{"formula": "ilmenite-type GeO₃Zn", "sg": "R3̄", "xc": "DFT (PBEsol)", "theoretical band gap [eV]": 2.37}